Simulation summary

monoclinic Br6Np2Tl in C2/m by r2SCAN+rVV10 → energy above the convex hull 175 meV/atom, cohesive energy E_c 3.90 eV per atom, ρ 5.71 g/cm3
trigonal Ga2Ir2LaMg in P-3m1 by DFT (r2SCAN) → occupation n_5d per La atom 2.0, occupied La 5d band center relative to the Fermi level -2.50 eV, occupation n_4f per La atom 0.2, occupied La 4f band center relative to the Fermi level -1.59 eV, occupation n_5d per Ir atom 8.2, occupied Ir 5d band center relative to the Fermi level -2.50 eV
monoclinic FO4PTi in C2/c by DFT (r2SCAN) → elastic constant C11 283 GPa, elastic constant C12 55.5 GPa, elastic constant C13 91.0 GPa, elastic constant C22 66.8 GPa, elastic constant C23 12.0 GPa, elastic constant C33 179 GPa
tetragonal Hf2Nb2Ru in I4/mmm by DFT (r2SCAN) → colour parameter L* 79, CIELAB a* 0.00, CIELAB b* 0.00, chroma (C*_ab) 0.00
orthorhombic AgGaSSe in I212121 by DFT (r2SCAN) → occupation n_4d per Ag atom 9.8, Ag 4d-band center vs. VBM (occupied states) -3.03 eV, occupation n_4s per Ga atom 1.0, Ga 4s-band center vs. VBM (occupied states) -7.75 eV, occupation n_4p per Ga atom 1.7, occupation n_4p per Se atom 4.6
orthorhombic CuLaSi3 in Cmmm by DFT (r2SCAN) → EFG V_zz (La) 1.91 ×10²¹ V/m², η_Q(La) 0.78, La quadrupolar coupling constant C_Q (absolute value) 9.50 MHz, highest zero-field quadrupole resonance frequency of the La nuclei 1.90 MHz, EFG V_zz (Cu) -0.87 ×10²¹ V/m², η_Q(Cu) 0.55
TlAlI4 in P21/c by r2SCAN+rVV10 → occupation n_6s per Tl atom 2.0, Tl 6s-band center vs. VBM (occupied states) -3.72 eV, occupation n_6p per Tl atom 0.9, occupation n_3p per Al atom 1.8, occupation n_5p per I atom 5.2, I 5p-band center vs. VBM (occupied states) -1.39 eV
orthorhombic RuS3U in Pnma by hybrid DFT (HSE06) → theoretical energy band gap 1.56 eV
rhombohedral Rh4ScSn2 in R-3m by DFT (r2SCAN) → 3d-projected local density of states at the Fermi level per eV per scandium atom 0.18, 4d-projected local density of states at the Fermi level per eV per rhodium atom 0.29, 5s-projected local density of states at the Fermi level per eV per tin atom 0.036, 5p-projected local density of states at the Fermi level per eV per tin atom 0.15
monoclinic F5Li3Ni3O3 in Cm by r2SCAN+U → m_e* 1.60 m_e
trigonal AgCaCl6Pu in P-31c by r2SCAN+rVV10 → site-resolved magnetic moment (Pu) 4.71 μ_B
C11H9BrN2O2 in P-1 by r2SCAN+rVV10 → occupation n_2p per C atom 2.7, C 2p-band center vs. VBM (occupied states) -5.12 eV, occupation n_1s per H atom 0.6, H 1s-band center vs. VBM (occupied states) -6.06 eV, occupation n_2p per O atom 4.6, O 2p-band center vs. VBM (occupied states) -4.55 eV